Computed values

MS2 run on AgAuI2 in P63/mmc, in the unit cell of KAuI2 finished: theoretical Eg^dir = 1.681 eV
DFT-HSE06 run on ZnO (zinc(II) oxide) in P3m1, under biaxial strain of -2.4% in the (0001) plane finished: theoretical Eg^dir = 2.425 eV, strain energy = 11.09 meV atom⁻¹, mean biaxial stress (tension positive) = -6.271 GPa; vs observed: unstrained ZnO (P63mc): band gap 3.2 eV (300 K)
DFT-r2SCAN run on Sr3Ti2ZrO9 in P-3m1, under biaxial strain of -1.2% in the (0001) plane finished: theoretical Eg^dir = 2.888 eV
PBEsol+U run on TiSiO4 (titanium orthosilicate) in I-4 finished: theoretical Eg^dir = 4.549 eV